With DFT (r2SCAN), we obtain for ZnNaPO4 in #14 (at 300 K) a percentage contribution of four-phonon processes to the scattering of heat-carrying phonons of 11 and a tunnelling contribution as a percentage of thermal conductivity of 14.
With DFT (r2SCAN), we obtain for anhydrite III (CaSO4) in #180 (at 600 K) a percentage contribution of four-phonon processes to the scattering of heat-carrying phonons of 19 and a tunnelling contribution as a percentage of thermal conductivity of 33.
With r²SCAN+U, we obtain for mawbyite (PbFe2As2O10H2) (at 300 K) a percentage contribution of four-phonon processes to the scattering of heat-carrying phonons of 11 and a tunnelling contribution as a percentage of thermal conductivity of 17.
With DFT (r2SCAN), we obtain for RbLuS2O8 in #13 (at 600 K) a percentage contribution of four-phonon processes to the scattering of heat-carrying phonons of 16 and a tunnelling contribution as a percentage of thermal conductivity of 32.
With DFT (r2SCAN), we obtain for BaLiBO3 in #14 (at 300 K) a percentage contribution of four-phonon processes to the scattering of heat-carrying phonons of 10 and a tunnelling contribution as a percentage of thermal conductivity of 15.
With DFT (r2SCAN), we obtain for CuF3 in #204 (at 600 K) a percentage contribution of four-phonon processes to the scattering of heat-carrying phonons of 14 and a tunnelling contribution as a percentage of thermal conductivity of 17.
With DFT (r2SCAN), we obtain for CsB3O5 in #19 (at 300 K) a percentage contribution of four-phonon processes to the scattering of heat-carrying phonons of 5 and a tunnelling contribution as a percentage of thermal conductivity of 21.
Calculations on carbon nitride imide (C2HN3) (at 300 K) with DFT (r2SCAN) yield a percentage contribution of four-phonon processes to the scattering of heat-carrying phonons of 5.
Calculations on LaC2IO6 in #15 (at 300 K) with DFT (r2SCAN) yield a percentage contribution of four-phonon processes to the scattering of heat-carrying phonons of 8 and a tunnelling contribution as a percentage of thermal conductivity of 9.
With DFT (r2SCAN), we obtain for SnO5S in #15 (at 300 K) a percentage contribution of four-phonon processes to the scattering of heat-carrying phonons of 14 and a tunnelling contribution as a percentage of thermal conductivity of 8.
Calculations on AlCaSiH in #156 (at 600 K) with DFT (r2SCAN) yield a percentage contribution of four-phonon processes to the scattering of heat-carrying phonons of 28.
With DFT (r2SCAN), we obtain for YP3O9 in #20 (at 300 K) a percentage contribution of four-phonon processes to the scattering of heat-carrying phonons of 16 and a tunnelling contribution as a percentage of thermal conductivity of 19.
Calculations on C4H4CdN10 in Pbcn (at 300 K) with r²SCAN+rVV10 yield a percentage contribution of four-phonon processes to the scattering of heat-carrying phonons of 7 and a tunnelling contribution as a percentage of thermal conductivity of 17.
Calculations on Ca3Co(CN)3 in P63/m (at 300 K) with DFT (r2SCAN) yield a percentage contribution of four-phonon processes to the scattering of heat-carrying phonons of 8 and a tunnelling contribution as a percentage of thermal conductivity of 13.
Calculations on Mg4P6N12Te in #217 (at 600 K) with DFT (r2SCAN) yield a percentage contribution of four-phonon processes to the scattering of heat-carrying phonons of 8 and a tunnelling contribution as a percentage of thermal conductivity of 6.
Calculations on MnCoP2O7 in #1 (at 300 K) with r²SCAN+U yield a percentage contribution of four-phonon processes to the scattering of heat-carrying phonons of 31.
Calculations on Egyptian blue (CuCaSi4O10) (at 300 K) with DFT (r2SCAN) yield a percentage contribution of four-phonon processes to the scattering of heat-carrying phonons of 13 and a tunnelling contribution as a percentage of thermal conductivity of 32.
Calculations on Ba5B4O10F2 in C2/c (at 300 K) with DFT (r2SCAN) yield a percentage contribution of four-phonon processes to the scattering of heat-carrying phonons of 12 and a tunnelling contribution as a percentage of thermal conductivity of 47.
With DFT (r2SCAN), we obtain for MgH2Se2O8 in #14 (at 300 K) a percentage contribution of four-phonon processes to the scattering of heat-carrying phonons of 10 and a tunnelling contribution as a percentage of thermal conductivity of 15.
Calculations on Al2Ga2As2O9 in #55 (at 600 K) with DFT (r2SCAN) yield a percentage contribution of four-phonon processes to the scattering of heat-carrying phonons of 20 and a tunnelling contribution as a percentage of thermal conductivity of 21.
With DFT (r2SCAN), we obtain for K6Si2O7 in #14 (at 300 K) a percentage contribution of four-phonon processes to the scattering of heat-carrying phonons of 15 and a tunnelling contribution as a percentage of thermal conductivity of 43.
Calculations on Cs3B6H12Se4Br in #186 (at 300 K) with DFT (r2SCAN) yield a percentage contribution of four-phonon processes to the scattering of heat-carrying phonons of 19 and a tunnelling contribution as a percentage of thermal conductivity of 28.
Calculations on CoCaP4O12 in #15 (at 300 K) with r²SCAN+U yield a percentage contribution of four-phonon processes to the scattering of heat-carrying phonons of 15 and a tunnelling contribution as a percentage of thermal conductivity of 20.
With DFT (r2SCAN), we obtain for InPO4·2H2O in P21/c (at 300 K) a percentage contribution of four-phonon processes to the scattering of heat-carrying phonons of 12 and a tunnelling contribution as a percentage of thermal conductivity of 17.